{"formula": "a-As13Ge15Te72", "xc": "r²SCAN+rVV10", "remark": "a learned potential made the glass", "mass per unit volume [g/cm^3]": 5.397, "Young modulus [GPa]": 19.7, "average coordination number": 2.54, "mean nearest-neighbour bond distance [Å]": 2.688, "formation energy per atom (E_form) [eV/atom]": 0.0846}
{"formula": "a-Si0.5La0.34Mg0.16O1.67", "xc": "r²SCAN+rVV10", "remark": "a learned potential made the glass", "mass per unit volume [g/cm^3]": 4.137, "Young modulus [GPa]": 76.9, "cation coordination number (mean)": 5.22, "mean nearest-neighbour bond distance [Å]": 2.108, "formation energy per atom (E_form) [eV/atom]": -3.29}
{"formula": "a-Hf0.78Al0.17Ti0.05O1.915", "xc": "r2SCAN", "remark": "a learned potential made the glass", "static relative permittivity εr": 17.8}
{"formula": "a-As30Ge34Te36", "xc": "r2SCAN", "remark": "a learned potential made the glass", "static relative permittivity εr": 20.8}
{"formula": "a-Ta0.52Ge0.48O2.26", "xc": "r2SCAN", "remark": "a learned potential made the glass", "static relative permittivity εr": 12.1}
{"formula": "a-In0.49Ga0.34Sn0.17O1.58", "xc": "r²SCAN+rVV10", "remark": "a learned potential made the glass", "mass per unit volume [g/cm^3]": 6.345, "Young modulus [GPa]": 113, "cation coordination number (mean)": 5.34, "mean nearest-neighbour bond distance [Å]": 2.063, "formation energy per atom (E_form) [eV/atom]": -1.85}
{"formula": "amorphous B21Fe63Nb16 alloy", "xc": "r2SCAN", "remark": "a learned potential made the glass", "mass per unit volume [g/cm^3]": 7.572, "average coordination number": 12.0, "mean nearest-neighbour bond distance [Å]": 2.538, "formation energy per atom (E_form) [eV/atom]": 0.0125}
{"formula": "a-SiMgYOxNy (Si:Mg:Y = 58:33:9, O:N = 80:20)", "xc": "r²SCAN+rVV10", "remark": "a learned potential made the glass", "mass per unit volume [g/cm^3]": 3.048, "Young modulus [GPa]": 108, "cation coordination number (mean)": 4.51, "mean nearest-neighbour bond distance [Å]": 1.890, "formation energy per atom (E_form) [eV/atom]": -2.67}